Simulation summary

Calculations on rutile GeO2 (P42/mnm) with DFT (PBE) (remark: doubtful: it includes the strain energy of another functional's geometry) yield a relative total energy (Ima2 phase taken as zero) of -52.40 meV/atom. Calculations on fluorite-type silicon(IV) oxide with rSCAN yield a relative total energy (Ima2 phase taken as zero) of 1323 meV/atom. With DFT (PBEsol), we obtain for Ca2In2O5 (I4/mmm) a relative total energy (Ima2 phase taken as zero) of 439.9 meV/atom. Calculations on zinc germanium dinitride (ZnGeN₂) (P2₁/c) with DFT-LDA (remark: doubtful: it includes the strain energy of another functional's geometry) yield a relative total energy (Ima2 phase taken as zero) of -417.1 meV/atom.